Simulation summary

compound	space group	case	theory	remark	result
the Σ33 (554)[1-10] symmetric tilt grain boundary in fcc Al	-	-	r²SCAN + Landauer transport	this method missed its lab check	specific resistance 0.297 fΩ m²; mean electron reflection probability 29.3 %; Landauer conductance per area 0.9859 ×10¹⁵ S/m²
gas-phase ion-pair formation e⁻ + TaMeCl2 → TaMeCl⁺ + Cl⁻ + e⁻	-	-	PBE0-D3(BJ)//ωB97X-D3(BJ)	not checked against measurements; a ground state's spin is unsure	thermochemical threshold energy at 0 K 8.54 eV
GaN(10-10), with one NH2 on each top Ga and one H on each top N	-	etch step *NH + HCl(g) → Cl (on 1 Ga) + *NH-H (HCl splitting its H-Cl bond), 0.99 nm² cell	transition-state theory on r²SCAN+rVV10	not checked against measurements; a barrierless path may exist; a higher saddle may lie on the way; the saddle covers only a later part of the step	log10 of the rate of crossing the barrier in s⁻¹ (from the gas at 1 Torr, per free site, 25 °C) -18.1; log10 of the rate of crossing the barrier in s⁻¹ (from the gas at 1 Torr, per free site, 250 °C) -9.4; log10 of the rate of crossing the barrier in s⁻¹ (from the gas at 1 Torr, per free site, 600 °C) -4.7
amorphous InGaZnO4 of low density (5.53 g/cm³)	-	In atom (bonded to 4 O; 3.44 Å from the defect) at an O vacancy holding two H (charge +2; as one H on metal and a hydroxyl; the missing O was bonded to 1 In, 1 Ga and 1 Zn; nearest metals Zn at 1.9 Å, In at 2.1 Å, Ga at 2.7 Å, Zn at 3.4 Å and Zn at 3.4 Å)	r²SCAN	not checked against measurements; a learned potential made the glass; without the cell's charged background, about 0.2 eV higher per unit of positive charge; with the core hole its sign may differ	initial-state In 1s binding-energy shift (relative to its element's mean in the defect-free film) 0.26 eV; initial-state In 1s binding-energy shift (relative to the same atom without the defect) 0.01 eV
SiF2N(CH3)2* → N(CH3)2* + SiF2* step on the Ni-terminated (100) facet of δ-Ni2Si, indexed with b < a < c	-	-	RPBE//rev-vdW-DF2	not checked against measurements	reaction energy (each species adsorbed separately) 0.76 eV
a-In–Ga–Zn–O with cation ratio In:Ga:Zn = 1:2:1	-	O atom (neighbours Ga at 1.88 Å (which has 4 O), Ga at 1.94 Å (4 O), In at 2.16 Å (5 O), Zn at 2.29 Å (4 O); 2.33 Å from the defect) at an O vacancy (charge +2; the missing O was bonded to 2 Ga and 1 Zn; nearest metals Zn at 2.2 Å, Ga at 2.3 Å, Ga at 2.3 Å, Ga at 3.0 Å and Ga at 3.2 Å)	r²SCAN	such values missed their lab check; a learned potential made the glass	quadrupole coupling C_Q of ¹⁷O -3.70 MHz; field-gradient asymmetry η 0.54
cuprite (copper(I) oxide)	-	zinc-for-copper substitution	HSE	a charge may not be stable; this method missed its lab check	lowest stable charge -1 e
gas-phase electron–MnO2F collision process yielding the MnOF⁺ fragment ion, a neutral O atom and 2 free electrons	-	-	B2GP-PLYP-D3(BJ)//ωB97X-D3(BJ)	not checked against measurements; a ground state's spin is unsure; spin-contaminated	thermochemical threshold energy at 0 K 14.67 eV
gas-phase reaction MoHCp(CO)3 → MoHCp(CO)2 + CO	-	-	PBE0-D3(BJ)	the same calculation in ωB97M-V missed its lab check; a ground state's spin is unsure	reaction enthalpy at 298 K 231.5 kJ/mol; reaction entropy at 298 K and 1 bar 153 J/(mol K)
surface-bound CH3CHCHC(CH3)O on aluminum-terminated θ-CuAl2(001)	-	-	r²SCAN+rVV10//rev-vdW-DF2	the same calculation in rev-vdW-DF2 missed its lab check	adsorption energy (negative if bound) -2.66 eV; formation energy (against CH4(g), H2O(g) and H2(g)) 3.42 eV
Ca/Hf co-substituted wurtzite GaN with cation-site fractions of 8.33% Ca and 8.33% Hf	-	single-domain (0001) epitaxial film, -2% biaxial strain, alloy modeled by one Ga40Ca4Hf4N48 SQS	r²SCAN+rVV10	not checked against measurements	elastic constant C11 322 GPa; elastic constant C12 156 GPa; elastic constant C13 118 GPa; elastic constant C33 338 GPa; elastic constant C44 72 GPa
bare (0001) face of ruthenium	-	reaction Hf(OtBu)4 → C16H35HfO4* + H* (by C-H scission; Hf(OtBu)4 = tetrakis(tert-butoxo)hafnium) at a full inhibitor layer of pyridine (bound by pyridine → pyridine*; 2.5 per nm²), less one molecule per cell,, 1.57 nm² surface unit cell	optB88-vdW//r²SCAN+rVV10	not checked against measurements	transition-state energy (relative to the separated reactants) -0.30 eV; activation barrier (from the adsorbed state) 0.93 eV; shift of the transition-state energy by the inhibitor (inhibited less uninhibited surface, each at its best site) 1.42 eV; reaction energy (from the separated reactants to the adsorbed products) -1.21 eV
Gd,Ce-codoped polar orthorhombic (Pca2_1) Hf0.5Zr0.5O2 with Gd on 12.5% and Ce on 6.25% of the cation sites and compensating vacancies on 3.12% of the O sites	-	zero external stress, random alloy modelled by one Hf13Zr13Gd4Ce2O62 SQS	r²SCAN+rVV10	the polar phase is strongly distorted; a more distorted form of the stress-free polar phase is lower	mean Bader charge of Gd 2.22 e; mean Bader charge of Hf 2.72 e; mean Bader charge of Zr 2.68 e; mean Bader charge of Ce 2.41 e; mean Bader charge of O -1.35 e
a-SiO2/β-Ga2O3(-201)	-	O atom (bonded to 2 Si at 1.66 to 1.70 Å and 1 Ga at 2.12 Å; 1.5 Å into the amorphous SiO2 from the interface) in a stack	HSE	one small model of the interface	intrinsic-atomic-orbital (IAO) charge of O (ground state) -0.84 e
gaseous HfCl4(NHMe2)⁻	-	doublet, anion of: tetrachloro(dimethylamine)hafnium	ωB97X-D3(BJ)	-	shortest Hf-Cl distance (center to ligand) 2.422 Å; longest Hf-Cl distance (center to ligand) 2.490 Å; Hf-N distance 2.440 Å; smallest Cl-Hf-Cl angle 93 degrees; largest Cl-Hf-Cl angle 153 degrees; smallest Cl-Hf-N angle 78 degrees
monoclinic HfO2	P21/c	Ti on Hf's site, charge -1, spin 1/2, about C1 symmetry, nucleus: Hf with 7 O at 2.07 to 2.26 Å, 3.42 Å from the atom with the most spin	HSE	hardly checked against measurements for such a metal; the isotropic part lacks core polarization	isotropic ¹⁷⁷Hf hyperfine coupling a 4.64 MHz; axial ¹⁷⁷Hf hyperfine coupling b (A∥ = a + 2b) -0.13 MHz
isolated Bi atom on a suspended pristine 1T-SnS2 monolayer	-	at the lowest-energy site	r²SCAN+rVV10	-	distance from the sheet's mid-plane 0.45 Å; Bader charge of Bi 1.35 e; shortest Bi-S distance 2.65 Å
reaction HCl* → Cl* + H* on Si-terminated C54-TiSi2(111) precovered with 7.3 Cl per nm²	-	1.36 nm² surface supercell	optB88-vdW//rev-vdW-DF2	the same calculation in rev-vdW-DF2 missed its lab check on clean surfaces' barriers; the layer has a lower arrangement that the search missed; the surface itself rearranges; counts from the reactant's rearranged layer; the top may be too high, as its layer is in a higher form than the reactant's; may include a further rebuilding of the surface	energy of the transition state relative to the gas-phase reactant 0.01 eV; energy of the transition state less that on the clean surface, both relative to the gas 0.16 eV
gas-phase reaction TaCl4(OtBu) → TaCl3(OtBu) + Cl	-	-	r²SCAN-D4//PBE0-D3(BJ)	-	bond dissociation enthalpy at 298 K 388.1 kJ/mol
interstitial H in non-crystalline In-Ga oxide of metal ratio In:Ga = 1:1	-	N = 180 atoms, sample 4, EF − E_CBM = 0, with respect to ½H2	HISS	a learned potential made the glass; the activation energy is too high, to judge by measurements	lowest formation energy plus long-range migration barrier (charge +1) 0.74 eV
amorphous SiO2 with 4.1 OH per nm²	-	band of the Si-O stretch of OH bonded to Si (mixed with the motion of the slab's own bonds; the lower in wavenumber of 2 such; one mode per cell) at the reacting site before the step O-H* + SiMe3Cl → O-SiMe2Cl* + CH4, 1.5 nm² cell	GGA-PBEsol	not checked against measurements; one small patch, and a learned potential made the glass; less sure, as it couples to atoms that were held	infrared intensity (per cell, field normal to the surface) 6.9 km/mol
the reaction MoF5(g) + 13/8 Si2H6(g) → MoSi2(s) + 5/4 SiF4(g) + 39/8 H2(g)	-	-	r²SCAN+rVV10//rev-vdW-DF2	this method missed its lab check, putting depositions too far uphill	electronic reaction energy -8.11 eV; reaction free energy with each gas at 1 bar (200 °C) -9.55 eV; reaction free energy with each gas at 1 bar (300 °C) -9.82 eV; reaction free energy with each gas at 1 bar (400 °C) -10.09 eV
bare (110) face of molybdenum	-	Mo(C6H6)2 adsorbed on a full inhibitor layer of acetic acid (bound by AcOH → C2H3O* + O* + ½ H2; 3.9 per nm²), less one molecule per cell,, surface cell area 1.54 nm², p = 10 Pa	transition-state theory on optB88-vdW//r²SCAN+rVV10	not checked against measurements; a structure isn't fully relaxed; with estimated vibrations	log10 of the equilibrium fractional coverage by the intact molecule, ignoring reactions (250 °C) -1.5
gas-phase dissociation Si(CH2SiMe3)(OMe)3 → Si(OMe)3 + CH2SiMe3	-	-	PBE0-D3(BJ)//ωB97X-D3(BJ)	not checked against measurements	bond dissociation energy at 0 K 4.06 eV